tetragonal Co₂HfSi (110) surface (space group P4/mmm, #123), 3.9 Å thin film by GGA-PBEsol -> average nearest-neighbor distance 2.447 angstrom, slab thickness between the outermost nuclei 2.313 angstrom, shortest nearest-neighbor distance 2.369 angstrom
tetragonal BiCa₂ (001) surface (space group I4/mmm, #139), 8.5 Å thin film by GGA-PBE -> average nearest-neighbor distance 3.435 angstrom, slab thickness between the outermost nuclei 5.652 angstrom, shortest nearest-neighbor distance 3.421 angstrom
tetragonal B₂Mo₃ (100) surface (space group P4/mbm, #127), 6.0 Å thin film by GGA-PBE -> average nearest-neighbor distance 2.098 angstrom, slab thickness between the outermost nuclei 4.720 angstrom, shortest nearest-neighbor distance 1.780 angstrom
Ga2TeSe (space group R3m), sheet, 3 layers by PBE+D3(BJ) -> average nearest-neighbor distance 2.518 angstrom, out-of-plane distance between the outermost atoms 21.18 angstrom, mean interlayer spacing ⟨d⟩ 8.136 angstrom
S₈Se₃Te₅Zr₈, 2D form by GGA-PBEsol -> average nearest-neighbor distance 2.623 angstrom, mean Se–neighbor distance (3 nearest neighbors) 2.682 angstrom, mean Te–neighbor distance (3 nearest neighbors) 2.915 angstrom
orthorhombic CdMgO₄Zn₂ (010) surface (space group Amm2, #38), 3.9 Å thin film by r2SCAN meta-GGA -> average nearest-neighbor distance 1.942 angstrom, slab thickness between the outermost nuclei 2.811 angstrom, shortest nearest-neighbor distance 1.915 angstrom
CSi₃, (112̄0)-oriented film, thickness ~8 Å, Ge replacing the outermost Si atoms by GGA-PBEsol -> average nearest-neighbor distance 2.002 angstrom, out-of-plane distance between the outermost atoms 8.217 angstrom, distance from a substituted site to the nearest host atom in the film 2.455 angstrom
zinc-blende BN (110) surface, 7.6 Å thin film by GGA-PBEsol -> average nearest-neighbor distance 1.510 angstrom, slab thickness between the outermost nuclei 6.366 angstrom, shortest nearest-neighbor distance 1.454 angstrom
tetragonal MnSi₂ (101) surface (space group I4/mcm, #140), 3.6 Å thin film by GGA-PBE (remark: doubtful) -> average nearest-neighbor distance 2.276 angstrom, slab thickness between the outermost nuclei 2.281 angstrom, shortest nearest-neighbor distance 2.117 angstrom
rhombohedral Te₂W (space group R3m, #160), 2D form, 3-layer by rVV10 -> average nearest-neighbor distance 2.768 angstrom, out-of-plane distance between the outermost atoms 17.98 angstrom, mean interlayer spacing ⟨d⟩ 7.160 angstrom
zinc-blende GaN (space group F-43m), (110) surface, 11.3 Å film by GGA-PBEsol -> average nearest-neighbor distance 1.912 angstrom, slab thickness between the outermost nuclei 9.608 angstrom, shortest nearest-neighbor distance 1.844 angstrom
hexagonal K₃P (101̄1) surface (space group P6₃/mmc, #194), 8.9 Å thin film by GGA-PBE -> average nearest-neighbor distance 3.332 angstrom, slab thickness between the outermost nuclei 9.376 angstrom, shortest nearest-neighbor distance 3.227 angstrom
TiTaC2 (space group R-3m), (11-20) surface, 4.7 Å film by GGA-PBE -> average nearest-neighbor distance 2.144 angstrom, slab thickness between the outermost nuclei 3.147 angstrom, shortest nearest-neighbor distance 2.090 angstrom
monoclinic AuInSn (001) surface (space group C2/m, #12), 11.6 Å thin film by GGA-PBE -> average nearest-neighbor distance 2.855 angstrom, slab thickness between the outermost nuclei 8.877 angstrom, shortest nearest-neighbor distance 2.827 angstrom
CdO (space group P42/mnm), (001) surface, 5.4 Å film by r2SCAN meta-GGA -> average nearest-neighbor distance 2.141 angstrom, slab thickness between the outermost nuclei 3.706 angstrom, shortest nearest-neighbor distance 2.128 angstrom
monoclinic NbS₄W (space group Cm, #8), 2D form, number of layers: 1 by PBE+D3(BJ) -> average nearest-neighbor distance 2.422 angstrom, out-of-plane distance between the outermost atoms 3.149 angstrom, a-axis lattice constant 3.243 angstrom, b 5.629 angstrom